GaAl3As2PBi [Cm] | hybrid DFT (HSE06) | G_Hill 40.52 GPa | modulus of elasticity (Hill average) 101.5 GPa | E_mix (ref. GaAl3P3Bi and GaAl3As3Bi, both R3m) 2.683 meV per atom | Poisson's ratio (Hill) 0.253 | longitudinal sound velocity v_l (polycrystalline) 5.147 km/s | transverse acoustic velocity v_T in polycrystalline form 2.961 km/s
UBaTe4(100) surface [C2/m], 18.4 Å thick film | DFT (PBEsol) | work function φ 3.90 eV
Mo4ZrY [F-43m], neutral Y vacancy (VY), 24-atom simulation cell | DFT (r2SCAN) | avg. 1NN radial relaxation around the defect (+ outward, − inward) -0.029 Å | largest displacement of a host atom 0.033 Å
Sr2Ag2Ga [C2/c], (100) surface, 10.0 Å film | DFT (PBEsol) | mean density of states in a window of roughly ±0.2 eV centred on E_F 0.641 states/eV per atom
CuAl2-type FeGe2, As replacing Ge (AsGe), sublattice concentration 1/16 | DFT (LDA) | mean density of states in a window of roughly ±0.4 eV centred on E_F 0.565 states/eV per atom | spin polarization P close to the Fermi level -20.17 % | cell spin magnetic moment 11.23 Bohr magnetons | largest on-site spin moment 1.643 Bohr magnetons
BeHgZn2S4 [R3m], (11-20) surface, 3.8 Å film | DFT (PBEsol) | surface energy σ 0.28 J/m^2
Cu3SbSe4 [Pmn21], neutral Cu vacancy (VCu) (site 2 of 2), 32-atom simulation cell | PBEsol+D3(BJ) | mean density of states in a window of roughly ±0.4 eV centred on E_F 0.405 states/eV per atom
Bi3FeBa4O12 [Im-3m] | DFT (PBEsol) (remark: doubtful) | mean density of states in a window of roughly ±0.4 eV centred on E_F 0.118 states/eV per atom | spin polarization P close to the Fermi level 9.71 %
AgLaMg [P31m] | SG4 | mean density of states in a window of roughly ±0.4 eV centred on E_F 0.952 states/eV per atom
PtIr3Eu2 [R-3m] | MACE-MPA-0 (machine-learned potential) | G_Hill 60.31 GPa | modulus of elasticity (Hill average) 161.1 GPa | max. Γ phonon freq. (computed cell) 182.6 cm-1 | E_mix (ref. EuPt2 and EuIr2, both Fd-3m) 23.79 meV per atom | Poisson's ratio (Hill) 0.336 | longitudinal sound velocity v_l (polycrystalline) 3.936 km/s
GaAl3P2Sb2 [Cm], (010) surface, 10.3 Å film | r²SCAN+D3(BJ) | CBM depth below vacuum 4.33 eV
Sn4AlAg3Sr2 [C222], K replacing Sr (KSr), sublattice concentration 1/6 | DFT (PBEsol) | lattice parameter along the a axis 6.330 Å | b lattice parameter 6.353 Å | cell length c 12.23 Å | average bond length at the dopant site (16 nearest neighbors) 3.628 Å | lattice volume change on a per-atom basis 0.350 %
Rh25Zr2 [Immm], closely spaced impurity pair | HISS | mean density of states in a window of roughly ±0.4 eV centred on E_F 0.761 states/eV per atom
Hg3CdS2Te2 [Amm2], neutral Hg-on-Cd antisite defect (HgCd), 32-atom supercell, elemental reference states | r²SCAN+SOC (remark: doubtful: it includes the strain energy of another functional's geometry) | formation enthalpy 0.86 eV
ZnSc3O [P63/m], neutral O vacancy (VO), 30-atom simulation cell | HISS | mean density of states in a window of roughly ±0.4 eV centred on E_F 0.680 states/eV per atom
Al2Cu3Y [P6/mmm], neutral Y-on-Al antisite defect (YAl), 54-atom simulation cell | DFT (PBEsol) | mean density of states in a window of roughly ±0.4 eV centred on E_F 0.449 states/eV per atom